Relaxed structures from a DFT study of Si on Al's site at the Al core of the 30° Shockley partial in AlAs (F-43m)

They can include metastable forms and reference structures, such as a clean host or a free molecule. Learned potentials proposed many of the starting structures, and made any amorphous part.

The defect in the dipole's cell (Al287As288Si, charge +3), relaxed in r2SCAN:
576
Lattice="21.4726 -19.6914 0.9582 20.3661 19.6914 -0.876 0 0 16.0645" pbc="T T T"
As 12.512 9.414 -0.375
Al 14.847 10.226 -0.259
Al 28.768 10.235 -0.308
As 17.214 6.143 -0.203
As 24.182 6.136 -0.167
Al 19.536 6.954 -0.169
Al 26.484 6.962 -0.223
As 19.51 9.411 -0.187
As 26.463 9.41 -0.231
Al 21.829 10.226 -0.181
As 14.871 12.7 -0.241
As 21.832 12.684 -0.15
Al 17.209 13.505 -0.162
Al 24.147 13.5 -0.179
As 21.942 2.856 -0.083
Al 17.282 3.688 -0.133
Al 24.241 3.685 -0.107
As 17.268 15.972 -0.078
As 24.168 15.958 -0.105
Al 19.609 16.805 -0.052
Al 15.239 0.416 0.043
Al 22.074 0.403 0.047
As 12.994 -0.462 0.128
As 19.768 -0.414 0.057
Al 19.904 -2.869 0.172
Al 26.921 -2.873 0.238
Al 13.017 -2.924 0.281
As 29.342 -6.957 0.387
As 31.695 -3.609 0.377
Al 10.745 -6.306 0.464
Al 31.669 -6.117 0.477
As 10.78 -3.897 0.47
As 8.404 -7.018 0.594
Al 6.102 -2.903 0.708
Al 34.057 -2.905 0.784
As 6.145 -0.431 0.848
Al 3.907 0.442 0.952
As 34.323 -0.433 1.123
As 41.253 -0.42 1.053
Al 38.961 0.421 1.11
As 4.235 2.884 1.202
Al 6.598 3.682 1.271
Al 34.609 3.802 1.446
As 6.653 6.143 1.373
As 34.598 6.228 1.5
Al 32.27 0.668 1.576
Al 8.999 6.925 1.556
Al 11.344 10.247 1.612
As 11.439 2.816 1.665
As 32.287 3.042 1.657
As 13.705 6.137 1.711
Al 29.958 6.993 1.657
As 29.948 9.435 1.675
As 9.595 -0.616 1.756
Al 13.762 3.676 1.787
Al 27.688 3.712 1.834
As 20.703 6.135 1.847
As 27.661 6.157 1.777
Al 16.035 6.954 1.791
Al 23.015 6.954 1.839
As 16.018 9.419 1.763
As 22.989 9.408 1.824
Al 18.347 10.228 1.817
Al 25.301 10.224 1.785
As 18.361 12.691 1.847
As 25.298 12.677 1.813
As 18.456 2.862 1.897
As 25.413 2.858 1.904
Al 20.769 3.681 1.912
Al 20.687 13.508 1.867
As 20.736 15.97 1.949
Al 23.059 16.803 1.929
Al 25.585 0.409 2.026
As 16.309 -0.415 2.105
As 23.284 -0.42 2.052
As 30.201 -0.411 2.057
Al 11.786 0.402 2.055
Al 18.61 0.411 2.062
As 18.761 -16.812 2.195
Al 21.088 -15.98 2.16
As 21.147 -13.522 2.241
As 21.09 -3.687 2.185
Al 16.441 -2.871 2.212
Al 23.404 -2.876 2.192
Al 16.552 -12.668 2.298
Al 23.475 -12.705 2.252
As 16.539 -10.222 2.327
As 23.496 -10.243 2.282
Al 18.857 -9.411 2.283
Al 25.824 -9.434 2.328
As 18.83 -6.957 2.268
As 25.82 -6.967 2.302
Al 14.184 -6.163 2.349
Al 21.147 -6.144 2.253
As 14.142 -3.707 2.308
As 28.118 -3.684 2.286
Al 30.449 -2.883 2.339
Al 28.147 -6.159 2.374
Al 9.564 -3.016 2.395
As 30.494 -10.285 2.471
Al 11.897 -9.446 2.46
As 11.883 -7.004 2.494
As 32.836 -6.956 2.518
Al 7.24 -6.208 2.612
Al 35.18 -6.179 2.721
As 7.254 -3.759 2.666
Al 7.497 0.412 2.735
As 35.23 -3.702 2.803
Al 37.589 -2.895 2.895
As 2.828 -0.424 2.967
Al 0.539 0.422 3.021
As 37.766 -0.426 3.097
Al 35.51 0.472 3.165
As 7.818 2.821 3.264
As 35.678 2.911 3.433
Al 33.445 7.011 3.535
Al 10.188 3.585 3.607
As 10.18 6.07 3.593
As 12.511 9.411 3.643
Al 31.08 3.806 3.686
As 31.122 6.227 3.664
Al 12.509 6.931 3.697
Al 28.78 10.24 3.697
As 14.943 2.855 3.834
As 17.208 6.135 3.814
As 24.189 6.138 3.844
Al 19.532 6.95 3.848
Al 26.49 6.97 3.791
As 19.512 9.41 3.827
As 26.471 9.419 3.782
Al 14.844 10.227 3.761
Al 21.832 10.228 3.835
As 14.865 12.701 3.784
Al 24.162 13.51 3.836
As 21.946 2.857 3.928
As 28.843 2.894 3.851
Al 17.272 3.676 3.886
Al 24.242 3.685 3.906
As 21.844 12.689 3.864
Al 17.202 13.506 3.856
As 17.252 15.972 3.944
As 24.215 15.974 3.908
Al 22.101 0.405 4.045
Al 28.985 0.459 4.034
Al 19.59 16.801 3.967
As 19.805 -0.418 4.06
As 26.726 -0.429 4.073
Al 15.085 0.408 4.08
As 22.22 -16.811 4.163
Al 17.639 -15.965 4.22
Al 24.556 -15.984 4.176
As 17.612 -3.694 4.215
As 24.584 -3.696 4.223
Al 19.917 -2.873 4.184
As 12.748 -0.43 4.191
As 17.677 -13.512 4.295
As 24.626 -13.526 4.264
Al 20 -12.693 4.258
Al 26.961 -12.717 4.33
As 20.007 -10.236 4.289
As 26.993 -10.25 4.349
Al 15.382 -9.42 4.349
Al 22.33 -9.424 4.287
As 15.357 -6.972 4.341
As 22.312 -6.964 4.27
Al 24.635 -6.158 4.297
Al 17.667 -6.149 4.278
Al 12.959 -2.883 4.301
Al 26.903 -2.887 4.263
As 13.072 -10.249 4.438
As 29.337 -6.964 4.407
As 31.687 -3.626 4.412
Al 29.327 -9.446 4.456
Al 10.69 -6.147 4.486
Al 31.666 -6.129 4.501
As 10.646 -3.66 4.499
As 8.398 -7.001 4.605
Al 6.174 -2.901 4.719
Al 34.046 -2.898 4.809
As 6.427 -0.435 4.814
Al 4.087 0.411 4.937
As 34.294 -0.42 5.137
As 41.187 -0.424 5.08
Al 38.901 0.425 5.144
As 4.265 2.867 5.209
Al 6.616 3.671 5.27
As 6.662 6.135 5.378
Al 34.597 3.791 5.479
As 34.594 6.221 5.53
Al 9.004 6.923 5.566
Al 11.345 10.247 5.629
Al 32.241 0.671 5.661
As 11.396 2.786 5.706
As 32.269 3.048 5.685
As 13.694 6.117 5.731
Al 29.946 7.012 5.691
As 29.942 9.45 5.693
Al 13.74 3.651 5.813
As 27.653 6.162 5.796
Al 16.027 6.943 5.807
As 16.016 9.409 5.778
As 22.99 9.404 5.838
Al 18.346 10.223 5.832
Al 25.301 10.219 5.8
As 25.293 12.67 5.832
As 18.462 2.861 5.909
As 25.398 2.858 5.923
Al 20.773 3.679 5.925
Al 27.672 3.718 5.859
As 20.706 6.134 5.861
Al 23.018 6.951 5.853
As 18.364 12.686 5.858
Al 20.689 13.507 5.878
Al 23.065 16.808 5.929
Al 18.626 0.409 6.043
As 20.742 15.969 5.953
As 16.33 -0.422 6.057
As 23.243 -0.427 6.078
As 30.168 -0.422 6.076
Al 25.531 0.407 6.058
As 18.745 -16.812 6.217
Al 21.074 -15.98 6.18
As 21.08 -3.693 6.208
Al 16.442 -2.876 6.211
Al 23.391 -2.881 6.212
As 21.14 -13.523 6.259
Al 16.546 -12.671 6.32
Al 23.467 -12.701 6.27
As 23.491 -10.242 6.299
Al 18.853 -9.414 6.303
Al 25.82 -9.436 6.347
As 18.824 -6.96 6.29
As 25.814 -6.971 6.32
Al 14.188 -6.167 6.348
Al 21.141 -6.15 6.273
As 14.144 -3.713 6.285
As 28.106 -3.69 6.307
Al 11.659 0.387 6.273
As 16.535 -10.225 6.351
Al 11.895 -9.447 6.445
As 11.885 -7.007 6.44
Al 28.141 -6.164 6.394
Al 30.436 -2.888 6.369
As 30.495 -10.287 6.486
As 32.835 -6.958 6.54
Al 7.237 -6.221 6.637
Al 9.538 -3.014 6.631
Al 35.173 -6.163 6.743
As 7.233 -3.776 6.718
As 35.212 -3.682 6.837
Al 37.574 -2.888 6.917
As 2.855 -0.416 6.911
Al 0.559 0.421 6.988
Al 7.366 0.436 6.955
As 37.708 -0.419 7.136
As 9.54 -0.608 7.254
Al 35.428 0.464 7.259
As 7.78 2.855 7.301
As 35.66 2.905 7.468
Al 10.166 3.603 7.637
As 10.173 6.083 7.612
Al 33.43 7.028 7.558
Al 31.075 3.796 7.728
As 31.114 6.226 7.685
Al 12.507 6.933 7.713
As 12.513 9.412 7.658
Al 28.768 10.235 7.717
As 14.967 2.857 7.847
As 17.216 6.141 7.828
Al 26.483 6.964 7.813
As 19.512 9.41 7.843
As 26.462 9.411 7.801
Al 14.847 10.227 7.774
Al 21.831 10.224 7.85
As 14.872 12.7 7.792
As 21.938 2.855 7.949
As 28.83 2.894 7.862
Al 17.284 3.686 7.899
Al 24.237 3.682 7.93
As 24.181 6.134 7.864
Al 19.538 6.952 7.862
As 21.834 12.682 7.88
Al 17.21 13.505 7.867
Al 24.148 13.499 7.852
As 17.27 15.971 7.947
As 24.17 15.956 7.925
Al 28.952 0.456 8.035
Al 19.609 16.804 7.976
As 19.764 -0.416 8.085
As 26.695 -0.429 8.077
Al 15.242 0.415 8.075
Al 22.068 0.401 8.073
As 22.229 -16.814 8.169
Al 17.621 -15.972 8.243
Al 24.565 -15.987 8.179
As 17.593 -3.688 8.234
As 24.574 -3.701 8.239
Al 19.902 -2.871 8.203
As 12.996 -0.462 8.16
As 17.673 -13.518 8.313
As 24.629 -13.528 8.271
Al 19.995 -12.698 8.276
Al 26.967 -12.728 8.34
As 20.006 -10.241 8.306
Al 22.327 -9.428 8.305
As 22.309 -6.969 8.287
Al 24.63 -6.162 8.313
Al 17.655 -6.144 8.297
Al 13.018 -2.924 8.312
Al 26.888 -2.884 8.279
As 26.994 -10.259 8.364
Al 15.37 -9.413 8.367
As 15.341 -6.962 8.36
As 29.335 -6.968 8.424
As 31.685 -3.623 8.433
As 13.051 -10.22 8.456
Al 29.327 -9.45 8.472
Al 10.745 -6.306 8.495
Al 31.662 -6.121 8.518
As 10.781 -3.897 8.501
As 8.404 -7.018 8.622
Al 6.104 -2.905 8.738
Al 34.034 -2.838 8.848
As 6.146 -0.433 8.877
Al 3.909 0.442 8.98
As 41.245 -0.42 9.077
Al 38.949 0.417 9.133
As 34.158 -0.368 9.231
As 4.237 2.883 9.233
Al 6.599 3.681 9.303
As 6.654 6.142 9.406
Al 34.554 3.781 9.504
As 34.59 6.215 9.54
Al 9 6.924 9.589
Al 11.346 10.245 9.645
As 11.44 2.816 9.698
As 32.243 3.026 9.702
As 13.706 6.135 9.743
Al 29.941 7.025 9.703
As 29.94 9.461 9.713
As 9.595 -0.616 9.787
Al 13.763 3.675 9.819
As 27.655 6.159 9.815
Al 16.036 6.952 9.822
As 16.02 9.415 9.793
Al 18.349 10.226 9.848
Al 25.302 10.225 9.818
As 25.298 12.677 9.845
As 18.457 2.861 9.931
As 25.405 2.86 9.944
Al 20.77 3.679 9.946
Al 27.686 3.711 9.884
As 20.705 6.134 9.88
Al 23.017 6.952 9.872
As 22.991 9.407 9.856
As 18.365 12.689 9.876
Al 20.689 13.507 9.897
As 30.073 -0.439 10.029
As 20.739 15.969 9.976
Al 23.061 16.803 9.959
As 16.312 -0.415 10.138
As 23.246 -0.426 10.093
Al 11.787 0.401 10.087
Al 18.614 0.41 10.096
Al 25.535 0.408 10.075
As 18.76 -16.817 10.223
Al 21.084 -15.983 10.19
As 21.079 -3.693 10.22
Al 16.442 -2.87 10.245
Al 23.391 -2.88 10.228
As 21.144 -13.526 10.273
Al 16.54 -12.674 10.334
Al 23.471 -12.709 10.285
As 23.491 -10.249 10.315
Al 18.852 -9.415 10.316
As 18.824 -6.961 10.301
As 25.808 -6.978 10.335
Al 21.14 -6.149 10.287
As 14.143 -3.704 10.341
As 28.087 -3.704 10.319
Al 32.181 0.68 10.336
As 16.535 -10.227 10.361
Al 25.818 -9.441 10.361
Al 14.185 -6.16 10.382
Al 28.133 -6.169 10.406
Al 9.565 -3.016 10.427
Al 30.4 -2.865 10.36
As 30.495 -10.286 10.505
Al 11.895 -9.44 10.496
As 11.883 -6.998 10.528
As 32.842 -6.96 10.55
Al 7.241 -6.208 10.643
As 7.254 -3.759 10.697
Al 35.181 -6.169 10.75
As 35.239 -3.692 10.829
Al 7.496 0.411 10.766
Al 37.6 -2.897 10.924
As 2.833 -0.424 10.994
Al 0.546 0.422 11.042
As 37.798 -0.437 11.131
Al 35.526 0.406 11.19
As 7.818 2.82 11.297
As 35.687 2.869 11.449
Al 10.188 3.585 11.639
As 10.181 6.07 11.625
Al 33.438 7.017 11.566
Al 31.105 3.858 11.704
As 31.107 6.272 11.706
Al 12.51 6.93 11.729
As 12.513 9.409 11.675
Al 28.776 10.251 11.737
As 17.209 6.135 11.846
Al 26.489 6.972 11.827
As 26.469 9.422 11.818
Al 14.847 10.223 11.79
As 14.872 12.695 11.806
As 14.943 2.855 11.867
As 28.871 2.88 11.876
Al 17.273 3.676 11.919
Al 24.243 3.686 11.945
As 24.187 6.139 11.881
Al 19.533 6.95 11.88
As 19.512 9.41 11.86
Al 21.833 10.229 11.867
As 21.844 12.69 11.896
Al 17.208 13.501 11.886
Al 24.162 13.511 11.868
As 24.215 15.975 11.94
Al 28.951 0.418 12.027
As 21.945 2.858 11.966
As 17.265 15.965 11.971
Al 19.599 16.799 11.996
As 19.802 -0.418 12.101
As 26.684 -0.427 12.114
Al 15.086 0.408 12.113
Al 22.096 0.406 12.094
As 22.223 -16.811 12.191
Al 17.631 -15.974 12.245
Al 24.558 -15.984 12.206
As 17.611 -3.694 12.25
Al 19.916 -2.873 12.221
As 12.749 -0.429 12.224
As 17.676 -13.519 12.324
As 24.628 -13.524 12.295
Al 19.997 -12.697 12.289
As 20.005 -10.239 12.321
Al 22.328 -9.425 12.32
As 22.309 -6.967 12.303
Al 24.632 -6.159 12.33
Al 17.667 -6.148 12.312
As 24.576 -3.699 12.258
Al 12.959 -2.882 12.333
Al 26.89 -2.879 12.293
Al 26.963 -12.714 12.362
As 26.995 -10.247 12.381
Al 15.382 -9.418 12.381
As 15.358 -6.97 12.374
As 29.343 -6.957 12.436
As 31.701 -3.611 12.412
As 13.073 -10.243 12.472
Al 29.33 -9.44 12.488
Al 10.689 -6.143 12.52
Al 31.672 -6.116 12.524
As 10.646 -3.656 12.532
As 8.396 -6.993 12.641
Al 6.174 -2.902 12.751
Al 34.058 -2.871 12.826
As 6.427 -0.436 12.846
Si 32.266 0.695 12.897
Al 4.087 0.412 12.969
As 41.217 -0.427 13.107
As 34.341 -0.396 13.24
Al 38.941 0.426 13.161
As 4.265 2.868 13.241
Al 6.615 3.671 13.302
As 6.663 6.137 13.41
Al 34.606 3.764 13.474
As 34.591 6.2 13.55
Al 9.005 6.925 13.598
As 11.396 2.786 13.739
As 32.298 2.957 13.652
Al 29.94 7.027 13.727
As 29.94 9.462 13.734
Al 11.346 10.25 13.659
Al 13.739 3.651 13.845
As 13.694 6.117 13.764
As 27.655 6.158 13.83
Al 16.027 6.943 13.839
As 16.016 9.408 13.809
Al 25.3 10.221 13.835
As 18.461 2.863 13.944
Al 27.693 3.709 13.867
As 20.705 6.135 13.895
Al 23.016 6.953 13.886
As 22.988 9.407 13.872
Al 18.346 10.222 13.865
As 18.365 12.686 13.893
As 25.292 12.672 13.867
Al 20.69 13.507 13.911
As 30.344 -0.333 13.989
As 25.411 2.862 13.96
Al 20.772 3.681 13.96
As 20.742 15.97 13.988
Al 23.065 16.808 13.963
As 16.329 -0.421 14.092
As 23.254 -0.423 14.127
Al 18.624 0.41 14.081
Al 25.545 0.411 14.107
As 18.757 -16.809 14.24
Al 21.082 -15.976 14.208
As 21.083 -3.691 14.243
Al 16.441 -2.875 14.245
Al 23.396 -2.878 14.248
As 21.146 -13.518 14.289
Al 16.543 -12.679 14.346
Al 23.473 -12.695 14.301
As 23.499 -10.234 14.331
Al 18.853 -9.416 14.335
As 18.825 -6.961 14.323
As 25.831 -6.953 14.35
Al 21.142 -6.148 14.306
As 14.144 -3.712 14.318
As 28.144 -3.65 14.325
Al 11.657 0.387 14.306
As 16.535 -10.23 14.382
Al 25.829 -9.423 14.378
Al 14.188 -6.166 14.381
Al 28.161 -6.135 14.418
Al 30.479 -2.818 14.353
As 30.497 -10.284 14.517
Al 11.895 -9.444 14.477
As 11.885 -7.004 14.473
As 32.84 -6.953 14.564
Al 7.235 -6.218 14.674
Al 9.537 -3.013 14.665
Al 35.182 -6.173 14.762
As 7.231 -3.774 14.753
As 35.236 -3.693 14.84
Al 37.596 -2.891 14.943
As 2.86 -0.416 14.947
Al 0.566 0.423 15.024
Al 7.364 0.436 14.989
As 37.779 -0.425 15.155
Al 35.527 0.48 15.24
As 9.538 -0.608 15.288
As 7.779 2.855 15.334
As 35.686 2.916 15.478
As 10.172 6.083 15.643
Al 33.441 7.025 15.573
Al 10.165 3.603 15.67
Al 31.115 3.756 15.693
As 31.135 6.195 15.691
Al 12.506 6.935 15.745
As 14.965 2.858 15.88
As 28.86 2.9 15.887
Al 29.083 0.473 16.014
As 26.799 -0.415 16.099
As 22.229 -16.811 16.202
Al 24.566 -15.985 16.211
Al 17.644 -15.963 16.268
As 17.682 -13.511 16.341
As 24.631 -13.525 16.303
Al 20.003 -12.691 16.306
As 20.013 -10.235 16.337
Al 22.335 -9.419 16.337
As 22.321 -6.96 16.318
Al 17.657 -6.143 16.328
Al 24.644 -6.149 16.343
As 17.595 -3.687 16.267
As 24.6 -3.686 16.269
Al 26.969 -12.723 16.372
As 26.997 -10.252 16.395
Al 15.372 -9.414 16.396
As 15.343 -6.962 16.392
As 13.054 -10.223 16.484
Al 29.33 -9.443 16.502
